Computed values

crystal; case; theory; remark; result
amorphous indium gallium zinc oxide with an atomic ratio of In:Ga:Zn = 5:1:3; "Zn atom (bonded to 5 O; 3.70 Å from the defect) at interstitial H (charge +1; as a hydroxyl; nearest metals In at 2.5 Å, Ga at 2.5 Å, Zn at 2.9 Å, In at 2.9 Å and In at 3.1 Å)"; LAK on r²SCAN geometries; "such values missed their lab check; a learned potential made the glass; includes a lasting rearrangement of the glass"; C_Q(⁶⁷Zn) 10.9 MHz
amorphous indium gallium zinc oxide with an atomic ratio of In:Ga:Zn = 2:1:3; "Zn atom (neighbours O at 1.84, 1.85 and 1.96 Å; nearest metal In at 3.03 Å; 2.2 Å from the defect) at an O vacancy (charge +2; the missing O was bonded to 1 Ga and 3 Zn; nearest metals Zn at 2.2 Å, Ga at 2.2 Å, Zn at 2.2 Å, Zn at 2.6 Å and Ga at 3.2 Å)"; r²SCAN; "such values missed their lab check; a learned potential made the glass; includes a lasting rearrangement of the glass"; "C_Q(⁶⁷Zn) 58.3 MHz; electric-field-gradient (EFG) asymmetry η 0.41"
amorphous ternary oxide containing indium and zinc in a mole ratio of 1 to 2; "Zn atom (neighbours O at 1.95, 1.96 and 2.03 Å; H at 1.60 Å; nearest metal Zn at 2.69 Å; 1.6 Å from the defect) at interstitial H (charge -1; as H on metal; nearest metals Zn at 1.6 Å, In at 1.8 Å, Zn at 2.4 Å, Zn at 2.9 Å and Zn at 3.1 Å)"; r²SCAN; "such values missed their lab check; a learned potential made the glass; usually not the lowest form at this charge"; "C_Q(⁶⁷Zn) -14.6 MHz; electric-field-gradient (EFG) asymmetry η 0.52"
amorphous ternary oxide containing indium and zinc in a mole ratio of 1 to 5; "Zn atom (bonded to 4 O; 3.09 Å from the defect) at an O vacancy holding one H (charge +1; as H on metal; the missing O was bonded to 4 Zn; nearest metals Zn at 1.9 Å, Zn at 2.0 Å, Zn at 2.1 Å, Zn at 3.1 Å and Zn at 3.1 Å)"; r²SCAN; "such values missed their lab check; a learned potential made the glass"; "C_Q(⁶⁷Zn) 31.4 MHz; electric-field-gradient (EFG) asymmetry η 0.34"
amorphous In-Ga-Zn oxide (In:Ga:Zn = 4:1:1); "Zn atom (neighbours O at 1.88, 2.00 and 2.06 Å; H at 1.62 Å; nearest metal In at 3.02 Å; 1.62 Å from the defect) at an O vacancy holding one H (charge -1; as H on metal; the missing O was bonded to 3 In and 1 Zn; nearest metals In at 1.9 Å, Zn at 2.2 Å, In at 2.3 Å, In at 2.5 Å and Ga at 3.2 Å)"; HSE06 on r²SCAN geometries; "such values missed their lab check; a learned potential made the glass; it may ionize in a larger cell; metals trap two of the electrons, and in HSE06 such forms are almost never as stable as charge +1"; "C_Q(⁶⁷Zn) -21.8 MHz; electric-field-gradient (EFG) asymmetry η 0.81"
amorphous indium gallium zinc oxide with an atomic ratio of In:Ga:Zn = 1:3:6; "Zn atom (bonded to 3 O; to 4 O without the defect; 2.57 Å from the defect) at an O vacancy (charge 0; the missing O was bonded to 1 Ga and 3 Zn; nearest metals Zn at 1.4 Å, Ga at 1.6 Å, Zn at 2.4 Å, Zn at 2.6 Å and Zn at 3.3 Å)"; HSE06 on r²SCAN geometries; "such values missed their lab check; a learned potential made the glass; includes a lasting rearrangement of the glass"; C_Q(⁶⁷Zn) 37.4 MHz
amorphous ternary oxide containing indium and zinc in a mole ratio of 5 to 1; "Zn atom (bonded to 4 O; 3.81 Å from the defect) at an O vacancy (charge +2; the missing O was bonded to 3 In; nearest metals In at 2.3 Å, In at 2.5 Å, In at 3.0 Å, In at 3.6 Å and In at 3.7 Å)"; r²SCAN; "such values missed their lab check; a learned potential made the glass; includes a lasting rearrangement of the glass"; "C_Q(⁶⁷Zn) -26.0 MHz; electric-field-gradient (EFG) asymmetry η 0.82"
amorphous Ga-Zn oxide (Ga:Zn = 1:1); "Zn atom (bonded to 4 O; 2.44 Å from the defect) at an O vacancy (charge +2; the missing O was bonded to 1 Ga and 3 Zn; nearest metals Ga at 2.1 Å, Zn at 2.2 Å, Zn at 2.3 Å, Zn at 2.4 Å and Zn at 3.7 Å)"; HSE06 on r²SCAN geometries; "such values missed their lab check; a learned potential made the glass"; C_Q(⁶⁷Zn) 44.9 MHz
amorphous indium gallium zinc oxide with an atomic ratio of In:Ga:Zn = 1:4:1; Zn atom (bonded to 4 O at 1.97 to 2.11 Å), sample 8, generated by quenching, no defect introduced; HSE06 on r²SCAN geometries; "such values missed their lab check; a learned potential made the glass"; C_Q(⁶⁷Zn) -22.3 MHz
amorphous indium gallium zinc oxide with an atomic ratio of In:Ga:Zn = 10:1:1; "Zn atom (bonded to 4 O; 3.71 Å from the defect) at an O vacancy (charge 0; the missing O was bonded to 4 In; nearest metals In at 1.7 Å, In at 2.0 Å, In at 2.5 Å, In at 2.9 Å and Zn at 3.7 Å)"; HSE06 on r²SCAN geometries; "such values missed their lab check; a learned potential made the glass; the sign means little, as η is near 1"; C_Q(⁶⁷Zn) -17.0 MHz
amorphous indium gallium zinc oxide with an atomic ratio of In:Ga:Zn = 1:2:1; "Zn atom (bonded to 4 O; 2.95 Å from the defect) at an O vacancy holding one H (charge +1; as H on metal; the missing O was bonded to 1 In and 2 Ga; nearest metals Ga at 1.8 Å, In at 2.3 Å, Zn at 2.8 Å, Zn at 2.8 Å and Zn at 3.1 Å)"; r²SCAN; "such values missed their lab check; a learned potential made the glass"; "C_Q(⁶⁷Zn) 18.0 MHz; electric-field-gradient (EFG) asymmetry η 0.78"
amorphous ternary oxide containing gallium and zinc in a mole ratio of 1 to 2; "Zn atom (bonded to 4 O; 3.54 Å from the defect) at interstitial H (charge -1; as a hydroxyl; nearest metals Ga at 2.5 Å, Zn at 2.6 Å, Zn at 2.7 Å, Zn at 2.8 Å and Ga at 2.8 Å)"; LAK on r²SCAN geometries; "such values missed their lab check; a learned potential made the glass; metals trap two of the electrons, and in HSE06 such forms are almost never as stable as charge +1; the sign means little, as η is near 1"; C_Q(⁶⁷Zn) 18.4 MHz
amorphous In-Ga-Zn oxide (In:Ga:Zn = 2:1:2); "Zn atom (bonded to 5 O; to 4 O without the defect; 3.79 Å from the defect) at an O vacancy (charge 0; the missing O was bonded to 1 Ga and 3 Zn; nearest metals Zn at 1.2 Å, Ga at 1.9 Å, Zn at 2.3 Å, Zn at 2.6 Å and Zn at 3.6 Å)"; LAK on r²SCAN geometries; "such values missed their lab check; a learned potential made the glass"; C_Q(⁶⁷Zn) 21.0 MHz
a-InGaZnO₄ obtained at a quenching rate of 3 K ps⁻¹; "Zn atom (bonded to 4 O; 3.60 Å from the defect) at an O vacancy holding one H (charge -1; as H on metal; the missing O was bonded to 3 Ga; nearest metals Ga at 1.7 Å, Ga at 2.0 Å, Ga at 2.2 Å, Ga at 3.0 Å and Zn at 3.3 Å)"; HSE06 on r²SCAN geometries; "such values missed their lab check; a learned potential made the glass; metals trap two of the electrons, and in HSE06 such forms are almost never as stable as charge +1"; C_Q(⁶⁷Zn) 29.5 MHz
amorphous In-Zn oxide (In:Zn = 1:1); "Zn atom (bonded to 4 O; 2.70 Å from the defect) at interstitial H (charge -1; as H on metal; nearest metals Zn at 1.6 Å, In at 2.0 Å, In at 2.7 Å, Zn at 2.7 Å and Zn at 2.8 Å)"; HSE06 on r²SCAN geometries; "such values missed their lab check; a learned potential made the glass; usually not the lowest form at this charge; includes a lasting rearrangement of the glass"; C_Q(⁶⁷Zn) 33.3 MHz
amorphous Ga-Zn oxide (Ga:Zn = 1:5); Zn atom (bonded to 4 O at 1.89 to 2.04 Å), defect-free, quenched sample 3; r²SCAN; "such values missed their lab check; a learned potential made the glass"; "C_Q(⁶⁷Zn) -20.8 MHz; electric-field-gradient (EFG) asymmetry η 0.62"
amorphous indium gallium zinc oxide with an atomic ratio of In:Ga:Zn = 2:3:1; "Zn atom (bonded to 4 O; 2.84 Å from the defect) at an O vacancy holding one H (charge +1; as H on metal; the missing O was bonded to 1 In, 2 Ga and 1 Zn; nearest metals Ga at 1.8 Å, Zn at 2.2 Å, In at 2.4 Å, Ga at 3.1 Å and Zn at 3.5 Å)"; r²SCAN; "such values missed their lab check; a learned potential made the glass; includes a lasting rearrangement of the glass"; "C_Q(⁶⁷Zn) -22.6 MHz; electric-field-gradient (EFG) asymmetry η 0.39"
amorphous indium gallium zinc oxide with an atomic ratio of In:Ga:Zn = 1:3:2; "Zn atom (with a share of the trapped electrons; neighbours O at 1.97, 2.04 and 2.13 Å; nearest metal In at 2.57 Å; 2.4 Å from the defect) at interstitial H (charge -1; as a hydroxyl; nearest metals Zn at 2.4 Å, Zn at 2.4 Å, Zn at 2.4 Å, Ga at 2.6 Å and In at 2.7 Å)"; HSE06 on r²SCAN geometries; "such values missed their lab check; a learned potential made the glass; metals trap two of the electrons, and in HSE06 such forms are almost never as stable as charge +1; includes a lasting rearrangement of the glass"; "C_Q(⁶⁷Zn) 16.4 MHz; electric-field-gradient (EFG) asymmetry η 0.89"
amorphous indium gallium zinc oxide with an atomic ratio of In:Ga:Zn = 4:2:3; "Zn atom (bonded to 3 O and 1 H; to 4 O without the defect; 1.59 Å from the defect) at an O vacancy holding one H (charge -1; as H on metal; the missing O was bonded to 1 In, 1 Ga and 2 Zn; nearest metals Zn at 1.6 Å, Ga at 1.7 Å, Zn at 2.0 Å, In at 2.6 Å and Zn at 3.2 Å)"; HSE06 on r²SCAN geometries; "such values missed their lab check; a learned potential made the glass; it may ionize in a larger cell; metals trap two of the electrons, and in HSE06 such forms are almost never as stable as charge +1"; C_Q(⁶⁷Zn) 13.8 MHz
amorphous ternary oxide containing gallium and zinc in a mole ratio of 2 to 1; "Zn atom (bonded to 4 O; 3.29 Å from the defect) at interstitial H (charge -1; as H on metal; nearest metals Ga at 1.5 Å, Ga at 2.6 Å, Ga at 2.8 Å, Ga at 3.1 Å and Zn at 3.1 Å)"; LAK on r²SCAN geometries; "such values missed their lab check; a learned potential made the glass; usually not the lowest form at this charge; includes a lasting rearrangement of the glass; the sign means little, as η is near 1"; C_Q(⁶⁷Zn) 21.9 MHz
amorphous ternary oxide containing indium and zinc in a mole ratio of 1 to 3; "Zn atom (bonded to 4 O; 3.62 Å from the defect) at an O vacancy (charge +2; the missing O was bonded to 1 In and 3 Zn; nearest metals Zn at 2.1 Å, Zn at 2.1 Å, In at 2.5 Å, Zn at 2.8 Å and In at 3.3 Å)"; HSE06 on r²SCAN geometries; "such values missed their lab check; a learned potential made the glass"; C_Q(⁶⁷Zn) 26.7 MHz
amorphous In-Ga-Zn oxide (In:Ga:Zn = 3:2:1); "Zn atom (bonded to 4 O; to 5 O without the defect; 2.12 Å from the defect) at an O vacancy holding one H (charge +1; as H on metal; the missing O was bonded to 2 In, 1 Ga and 1 Zn; nearest metals Ga at 1.8 Å, Zn at 2.1 Å, In at 2.2 Å, In at 2.5 Å and In at 3.4 Å)"; HSE06 on r²SCAN geometries; "such values missed their lab check; a learned potential made the glass"; C_Q(⁶⁷Zn) 18.2 MHz